Computed values

We ran r2SCAN on interstitial Na in Ga7AlAs8 (space group F-43m) (an ordered alloy) and found that its Bader charge on Na for defect charge state q = +1 is 0.80 e.